| formula | space group | system | theory | remark | highest Γ-point phonon frequency [cm⁻¹] |
|---|---|---|---|---|---|
| Co4PtAl5 | P4/mmm | +2.25% shear strain between [110] and [001] | HSE06 | without LO-TO splitting | 444 |
| LaCu2Ag3 | P6/mmm | - | HSE06 | without LO-TO splitting | 212 |
| ScTiCu4GeAl | P4/mmm | - | PET-OMAD-S (machine-learned potential) | without LO-TO splitting | 311 |
| CaAg2GeS4 | I222 | +1.5% uniaxial strain along [100], other dimensions held | PBEsol | without LO-TO splitting | 377 |